DFT results

- β-CdP2 (P43212): AMSET (on r2SCAN's bands) electron mobility (μe) of the cell's absorber 91.9 cm²/(V s), hole mobility (μh) of the cell's absorber 50.0 cm²/(V s)
- K2SiAs2 (Ibam): AMSET (on r2SCAN's bands) electron mobility (μe) of the cell's absorber 13.2 cm²/(V s), hole mobility (μh) of the cell's absorber 7.1 cm²/(V s)
- NaSrAsS4 (No. 40), light: 405, lifetime: 1, gap: G0W0, bands: semilocal: AMSET (on r2SCAN's bands) electron mobility (μe) of the cell's absorber 15.6 cm²/(V s), hole mobility (μh) of the cell's absorber 5.4 cm²/(V s)
- CaGeTe2 (Pm): AMSET (on r2SCAN's bands) electron mobility (μe) of the cell's absorber 141.3 cm²/(V s), hole mobility (μh) of the cell's absorber 99.1 cm²/(V s)